First-principles data

1. β-Si3N4, nitrogen monovacancy (V_N), isotropic average, 1×10²⁰ cm⁻³ defects in charge state +1 on 6h N sites, electron-phonon scattering excluded: PBEsol (partly with r²SCAN force constants) + T-matrix and Boltzmann transport (remark: the same calculation in r2SCAN missed its lab check on dopants that give free carriers; the defect's scattering is probably a little low; this method makes the pure crystal's conductivity far too high; a lower structure may have been missed; this charge state may not be the stable one) added thermal resistivity at 300 K 8.2 m K/kW